DFT results

According to RPBE//rev-vdW-DF2, the reaction (CH3)2NNH2* → N(CH3)2* + NH2* on Ru(0001) precovered with 2.9 tmm per nm² (1.02 nm² cell, tmm: trimethylenemethane) has an E_TS(covered) − E_TS(clean), both relative to the gas phase of 2.27 eV.
According to DD-RSH-CAM, La replacing Zn (La_{Zn}) in MgZn3Se4 (P-43m, #215) (an ordered alloy) has a nearest-neighbour La–Se distance, charge state +1 of 2.83 Å and a distance of the La atom from the lattice site, charge +1 of 0.04 Å.
At the r2SCAN meta-GGA level, an In atom (bonded to 4 O and 2 H; to 5 O without the defect; 1.83 Å from the defect) at an O vacancy holding two H (charge 0; as two H on metals; the missing O was bonded to 2 In and 2 Zn; nearest metals Zn at 2.1 Å, Zn at 2.1 Å, In at 2.2 Å, In at 2.8 Å and Zn at 3.2 Å) in amorphous In-Zn oxide (In:Zn = 1:5) (remark: such values missed their lab check, which had only other elements; a learned potential made the glass) shows a ¹¹⁵In nuclear quadrupole coupling constant (C_Q) of 303 MHz and an asymmetry parameter of the nuclear quadrupole interaction of 0.23.
At the r²SCAN molecular dynamics level, the recoil ejection of O from the surface of bare α-MoO3(010) (kick along the outward normal to the O atom, which has 2 O-Mo bonds to the surface and lies 1.95 Å below the highest atom, 1.29 nm² cell at 0 K) (remark: not checked against measurements) shows an estimated final outward KE of ejected O following a recoil of 10.34 eV of 0.32 eV.
At the HSE06 hybrid DFT level, N substituting for O near the interface of Al2O3 on Al0.25Ga0.75N(0001) (2.9 Å into the amorphous Al2O3 from interface 2, the N face, (000-1), of Al0.25Ga0.75N against Al2O3, at a site bonded to 3 Al) (remark: one site in one model) shows a net spin moment, q = -1 of 0.00 μ_B, a closest-neighbor bond length of the N atom, to Al, charge state -1 of 1.725 Å and an intrinsic atomic orbital (IAO) partial charge of N in charge state -1 of -1.19 e.
According to HSE06 hybrid DFT, an O vacancy near the interface of Al2SiO5 on GaN(0001) (3.7 Å into the amorphous Al2SiO5 from interface 2, the N face, (000-1), of GaN against Al2SiO5, at a site bonded to 1 Al + 1 Si, Fermi level at the VBM of GaN, against O2 molecules) (remark: one site in one model; includes a wider rearrangement of the stack; not converged with the cell's size; a lower structure may be missing; not checked against measurements) has an E^f (q = +2) of -1.40 eV.
At the HSE06 hybrid DFT level, Ge replacing Si complexed with Al replacing Si (Ge_{Si}–Al_{Si}) in α-quartz silicon(IV) oxide (P3_221, #154) (net spin 1 μB at charge 0 and 0 μB at charge -1) (remark: such values missed their lab check) shows an energy released on relaxing charge state 0 from the equilibrium geometry of charge state -1 to its own of 0.81 eV, a Huang–Rhys factor S for relaxation in charge state 0 from the geometry of charge state -1 of 18, an effective phonon energy at charge 0, 0/-1 configuration coordinate of 31 meV, an energy released on relaxing charge state -1 from the equilibrium geometry of charge state 0 to its own of 1.31 eV, a Huang–Rhys factor S for relaxation in charge state -1 from the geometry of charge state 0 of 26 and an effective phonon energy at charge -1, 0/-1 configuration coordinate of 41 meV.
At the r²SCAN+rVV10//rev-vdW-DF2 level, the conversion of Ta(NH3)I* to Ta(NH2)(HI)* on N-terminated ε-TaN(10-11) (remark: the same calculation in rev-vdW-DF2 missed its lab check; the path's real top is probably higher; only an estimate, as no saddle converged) shows an activation energy from the adsorbed reactant of 1.78 eV.
At the DD-r²SCAN + one-dimensional multiphonon theory with HSE06 coupling level, Co on Al's site in wurtzite AlN (P63mc) (net spin 4 μB at charge 0 and 3 μB at charge -1) (remark: from an extrapolated curve; other routes probably dominate; depends on where the coupling is taken; such values missed their lab check badly, and real capture can be far faster) shows a hole-capture cross section of the -1 charge state at 300 K, direct multiphonon process of 1e-22 cm².
According to r²SCAN+rVV10, the perovskite phase of NaTaO3 ((110) film at 0% biaxial strain, space group P-1, pseudocubic axes a ≤ b) (remark: this method missed its lab check; its force constants are noisier than usual; r2SCAN+rVV10 missed a lab check of how strain shifts anatase's soft mode; the soft mode is very sensitive to the pseudopotentials) has a wavenumber of the soft transverse optical phonon polarised along a of 42 cm-1, a soft-mode wavenumber along b of 42 cm-1, a soft-mode frequency (E ∥ c) of 98 cm-1, a soft-mode fraction of the ionic dielectric constant along a of 0.67, a soft-mode share of the b-axis lattice permittivity of 0.31 and a proportion of the ionic dielectric response along c arising from the soft phonon of 0.66.
According to r²SCAN+rVV10, polar Pca2₁ Hf0.5Zr0.5O2 containing Lu on 6.25% of cation sites together with compensating O-site vacancies on 1.56% of O sites (clamped to the polar phase's (111) plane at +2% biaxial strain, in its own lowest orientation, one quasi-random Hf15Zr15Lu2O63 cell) (remark: not checked against measurements) has an energy difference from the polar Pca2_1 film, E − E_film(Pca2_1) of 0.0 meV per formula unit.
According to HSE06 hybrid DFT, Mg replacing Ga complexed with Li replacing Ga (Mg_{Ga}–Li_{Ga}) in α-gallium mononitride (net spin 1 μB at charge 0 and 2 μB at charge -1, in a metastable form at charge -1) (remark: such energies were too low in their lab check) has a vertical optical ionization energy, electron to the conduction band, initial charge state -1 of 1.51 eV and an E_em^vert (h⁺ capture, initial q = -1) of 1.71 eV.